formula	symmetry	system	method	result
SnGe3Si2N8	#44	neutral interstitial Li atom, calculated in a cell of 28 atoms	DFT (LDA)	calculated maximum gap around the Fermi energy 1.901 eV; calculated energy gap between occupied and unoccupied states 0.000 eV
gamma-alane	-	(010) surface plane, slab thickness = 11.0 Å	revPBE+D3(BJ)	CBM depth below vacuum 2.9 eV